Computed values

SG4 predicts that ordered ZnSe0.5Te0.5 (I-42d) has an orientationally averaged effective hole mass (harmonic average) of 0.227 m₀, a shear modulus (VRH average) of 25.12 GPa, a VRH Young's modulus of 65.74 GPa, a single-crystal elastic constant C11 of 78.43 GPa, a single-crystal elastic constant C12 of 46.48 GPa and a single-crystal elastic constant C13 of 46.81 GPa.
DFT (PBEsol) gives Ag2In2S3O (Pm) an orientationally averaged effective hole mass (harmonic average) of 0.803 m₀, a shear modulus (VRH average) of 23.21 GPa, a VRH Young's modulus of 60.41 GPa, a Γ-point frequency of the computational cell's topmost phonon branch of 479.7 cm⁻¹, a Poisson's ratio (Hill) of 0.302 and a polycrystalline longitudinal sound velocity of 3.756 km s⁻¹.
HSE12 predicts that Rb2ZrCl4Br2 (I4/m) (remark: doubtful) has an orientationally averaged effective hole mass (harmonic average) of 2.155 m₀.
DFT (PBEsol) gives ordered AgCl0.5I0.5 (I-42d) an orientationally averaged effective hole mass (harmonic average) of 0.523 m₀, a shear modulus (VRH average) of 4.53 GPa, a VRH Young's modulus of 13.04 GPa, a single-crystal elastic constant C11 of 37.65 GPa, a single-crystal elastic constant C12 of 33.41 GPa and a single-crystal elastic constant C13 of 35.19 GPa.
DFT (r2SCAN) gives CdZn4Se4Te (R3m) (remark: doubtful: the gap is so narrow that the bands may be inverted) an orientationally averaged effective hole mass (harmonic average) of 0.274 m₀.
DFT (PBEsol) gives Al2GeTe (I-42d) an orientationally averaged effective hole mass (harmonic average) of 0.196 m₀, a shear modulus (VRH average) of 28.66 GPa, a VRH Young's modulus of 73.02 GPa, a single-crystal elastic constant C11 of 78.96 GPa, a single-crystal elastic constant C12 of 41.26 GPa and a single-crystal elastic constant C13 of 40.30 GPa.
OFR2 predicts that La3AlS6 (R3) (remark: doubtful) has an orientationally averaged effective hole mass (harmonic average) of 0.897 m₀.
DFT (PBEsol) predicts that AlIn2As3 (Cmc21) has an orientationally averaged effective hole mass (harmonic average) of 0.088 m₀, a shear modulus (VRH average) of 29.82 GPa, a VRH Young's modulus of 76.93 GPa, a formation energy referenced to the P63mc phases of InAs and AlAs of 0.005 meV/atom, a Poisson's ratio (Hill) of 0.290 and an estimated Vickers hardness (empirical correlation) of 4.502 GPa.
r2SCAN+D3(BJ)-ATM predicts that Cs3H2F (Immm) (remark: doubtful) has an orientationally averaged effective hole mass (harmonic average) of 1.204 m₀.
hybrid DFT (HSE06) predicts that Sc5CuSe6S2 (R3m) has an orientationally averaged effective hole mass (harmonic average) of 0.681 m₀ and a formation energy referenced to the F-43m phases of Sc5CuS8 and Sc5CuSe8 of 3.998 meV/atom.
DFT (LDA) gives YBiO2Se (Cmcm) an orientationally averaged effective hole mass (harmonic average) of 0.583 m₀.
DFT (PBEsol) gives ordered Ga0.8Al0.2As (Imm2) an orientationally averaged effective hole mass (harmonic average) of 0.100 m₀.
DFT (PBEsol) predicts that Ti2Ni2AlBi (I-42d) (remark: doubtful) has an orientationally averaged effective hole mass (harmonic average) of 1.195 m₀.
DFT (PBEsol) predicts that CsKPtTe2 (Imm2) has an orientationally averaged effective hole mass (harmonic average) of 0.767 m₀, a shear modulus (VRH average) of 7.16 GPa, a VRH Young's modulus of 19.52 GPa, a Poisson's ratio (Hill) of 0.363, a polycrystalline longitudinal sound velocity of 2.367 km s⁻¹ and a polycrystalline transverse sound velocity of 1.097 km s⁻¹.
DFT (PBEsol) gives Rb3KZnP2 (R3m) (remark: doubtful) an orientationally averaged effective hole mass (harmonic average) of 2.191 m₀.
DFT (PBEsol) gives Al4GaNP4 (Imm2) an orientationally averaged effective hole mass (harmonic average) of 0.437 m₀ and a formation energy referenced to the Imm2 phases of Ga5NP4 and Al5NP4 of 26.50 meV/atom.
DFT (PBEsol) predicts that KNaTlPO4 (I-4) (remark: doubtful) has an orientationally averaged effective hole mass (harmonic average) of 1.300 m₀.
DFT (r2SCAN) predicts that Ga3Al2BAs6 (Cm) has an orientationally averaged effective hole mass (harmonic average) of 0.150 m₀.
DFT (PBEsol) predicts that CaGaBSnO6 (R3) (remark: doubtful) has an orientationally averaged effective hole mass (harmonic average) of 1.306 m₀.
rev-vdW-DF2 gives Ge2BiSb3Te8 (Pm) (remark: doubtful: the gap is so narrow that the bands may be inverted) an orientationally averaged effective hole mass (harmonic average) of 0.056 m₀.
rev-vdW-DF2 predicts that Bi4Se3SCl4 (Pm) has an orientationally averaged effective hole mass (harmonic average) of 2.437 m₀.
r2SCAN+D3(BJ) gives Zr2Br3ClI4 (P1) an orientationally averaged effective hole mass (harmonic average) of 0.756 m₀ and a formation energy referenced to the C2/c phases of ZrBr2I2 and ZrCl2I2 of 0.621 meV/atom.
r2SCAN+rVV10 gives a two-dimensional (2D) nanosheet of Pb2CdO2Cl2 (C2/m) (number of layers: 2) an orientationally averaged effective hole mass (harmonic average) of 1.735 m₀.
r2SCAN+D3(BJ) predicts that CsKS (P4/nmm) has an orientationally averaged effective hole mass (harmonic average) of 1.758 m₀.
LAK predicts that RbNaLiAsCl6 (R3) (remark: doubtful) has an orientationally averaged effective hole mass (harmonic average) of 5.717 m₀.
DFT (r2SCAN) predicts that Bi4YIn3O12 (P1) (remark: doubtful) has an orientationally averaged effective hole mass (harmonic average) of 2.628 m₀.
DFT (PBEsol) predicts that Al5GaPAs2Sb3 (Cm) has an orientationally averaged effective hole mass (harmonic average) of 0.187 m₀ and a formation energy referenced to the Cm phases of Ga6PAs2Sb3 and Al6PAs2Sb3 of 9.414 meV/atom.
BEEF-vdW gives LuScCF2 (C2/m) (remark: doubtful) an orientationally averaged effective hole mass (harmonic average) of 1.026 m₀.
r2SCAN+D3(BJ) predicts that a two-dimensional (2D) nanosheet of WSSe (Pnma) (number of layers: 2) has an orientationally averaged effective hole mass (harmonic average) of 1.072 m₀.
LDA (VWN) gives a sheet of ZrSe2 (P63mc) (4 layers) (remark: doubtful: the gap is so narrow that the bands may be inverted) an orientationally averaged effective hole mass (harmonic average) of 0.167 m₀.
DFT (LDA) gives cubic perovskite cesium cadmium chloride (remark: doubtful) an orientationally averaged effective hole mass (harmonic average) of 0.580 m₀.
TM predicts that GaInSe3 (Cmc21) has an orientationally averaged effective hole mass (harmonic average) of 0.690 m₀.